With r2SCAN, we obtain for ordered Sn0.25Ge0.5Si0.25 [I-42d] an elastic shear modulus of 48.7 GPa, an elastic modulus (E) of 118 GPa, a negative ratio of transverse to axial strain of 0.21, a crystal density of 4.92 g/cm³, a bulk modulus under hydrostatic loading of 68.2 GPa and a universal anisotropy of 0.33. Calculations on Ga2FeSc8 [C2/m] with r2SCAN yield an E_f of -0.25 eV/atom. Calculations on scheelite RuRbO4 with HSE06 yield a highest Ru on-site moment magnitude within atom-centered spheres of 0.38 μ_B. With r2SCAN, we obtain for Al3Ag2NiZr2Hf [Amm2] an interband imaginary permittivity ε″ at 0.5 eV of 60, an interband imaginary permittivity ε″ at 0.75 eV of 56, an interband imaginary permittivity ε″ at 1 eV of 51, an interband imaginary permittivity ε″ at 1.25 eV of 32, an interband imaginary permittivity ε″ at 1.5 eV of 24 and an interband imaginary permittivity ε″ at 2 eV of 20. Calculations on C18H14N2S4 [P2_1/c] with r2SCAN+rVV10 yield an E_hull of 225 meV per atom, an atomization energy per atom of 5.03 eV/atom and a crystal density of 1.55 g/cm³. With r2SCAN shifted to the HSE06 gap, we obtain for SrCuTeF [P4/nmm] a static refractive index n(0) of 2.45, an electronic contribution to the dielectric constant of 6.02, a refractive index at 589 nm of 2.63, a static electronic birefringence of 0.139, a 589 nm birefringence of 0.203 and an absorption threshold for vertical transitions at α = 1 μm⁻¹ of 2.92 eV. With r2SCAN, we obtain for Hf6CoTe2 [P-62m] a n(Hf 5d) per atom summed over filled states of 3.2, a mean energy of the filled hafnium 5d states measured from the Fermi level of -2.24 eV, a n(Co 3d) per atom summed over filled states of 7.8, a mean energy of the filled cobalt 3d states measured from the Fermi level of -2.13 eV, a n(Te 5s) per atom summed over filled states of 1.5 and a mean energy of the filled tellurium 5s states measured from the Fermi level of -13.61 eV. Calculations on In7Ni2La3 [Cmmm] with r2SCAN yield a bare conduction-electron plasma energy Ep of 3.36 eV, a minimum unscreened ħω_p over polarizations of 1.94 eV, an energy of the lowest-lying plasmon of 11.83 eV, a −ε1/ε2 at 633 nm of 0.08, an absorptance averaged over the solar spectrum in the opaque limit of 41 % and a visible light transmittance of a 10 nm film of 27 %. With r2SCAN+rVV10, we obtain for TaKBr6 [F-43m] an electric field gradient (EFG) Vzz at potassium nuclei of 0.00 ×10²¹ V/m², an electric field gradient (EFG) Vzz at tantalum nuclei of 0.00 ×10²¹ V/m², an electric field gradient (EFG) Vzz at bromine nuclei of 19.1 ×10²¹ V/m², a ηQ(Br) of 0.38, a Br NQCC (absolute value) of 142 MHz and a highest-frequency Br NQR line of 72.9 MHz. With r2SCAN, we obtain for Zn3RuY4 [Pmmm] a minimum Y–Ru interatomic distance of 2.92 angstrom and a minimum Y–Zn interatomic distance of 3.03 angstrom. Calculations on mullite-type Mn2NdO5 with r2SCAN+U yield an energy offset ΔE to the next same-spin valence band of 0.00 eV. With r2SCAN+rVV10, we obtain for β-CsBiS2 [P21/c] a n(Cs 5p) per atom summed over filled states of 6.0, a centre of gravity of the occupied Cs 5p states with respect to the top of the valence band of -7.76 eV, a n(Bi 6s) per atom summed over filled states of 1.9, a centre of gravity of the occupied Bi 6s states with respect to the top of the valence band of -9.95 eV, a n(Bi 6p) per atom summed over filled states of 2.3 and a n(S 3p) per atom summed over filled states of 4.8. With r2SCAN, we obtain for Pd7SbP2 [I4/mmm] a minimum Pd–P interatomic distance of 2.39 angstrom and a minimum Pd–Sb interatomic distance of 2.83 angstrom. With r2SCAN, we obtain for Zr2MnGe2 [P4/mbm] an interband imaginary permittivity ε″ at 0.5 eV of 44, an interband imaginary permittivity ε″ at 0.75 eV of 33, an interband imaginary permittivity ε″ at 1 eV of 25, an interband imaginary permittivity ε″ at 1.25 eV of 25, an interband imaginary permittivity ε″ at 1.5 eV of 23 and an interband imaginary permittivity ε″ at 2 eV of 17. With r2SCAN+rVV10, we obtain for C5H6N3NaO7 [P2_1/m] a hole effective mass along [010] of 3.5 m0 and a hole effective mass along [10−1] of 7.1 m0. Calculations on FeAl [Cm] with r2SCAN yield a net magnetic moment μ of 0.00 μB/atom.